First-principles data

SrBiFeTiO6 (R3) / r2SCAN+U+rVV10 / computed VBM–CBM gap: 2.69 eV
W (Pm-3n), (100) surface / r2SCAN / surface energy per unit area: 3.63 J m⁻² [experimental value: W (Im-3m): mean surface energy = 2.9 J/m² (crystal-vapour)]
Zn2Ti3O8 (P4332) / r2SCAN / E_f: -2.82 eV/atom
AsSe4Th5 (Immm) / PBEsol / magnetic moment: 0.00 Bohr magnetons per atom